Calculated properties

LiNi2Cu3 (Pmma, orthorhombic) / r2SCAN+rVV10 (remark: the magnetic order is undecided) / magnetic moment per atom: 0.00 μB/atom